First-principles data

Q: What does DFT (r2SCAN) give for Ba3Sn3N4 (P21)?
A: The magnetic moment per atom is 0.0 μB per atom.

Task: estimate the r²SCAN+rVV10 result for SnNi3Te4 (P-3m1, No. 164).
Answer: magnetic moment per atom 0.0 μB per atom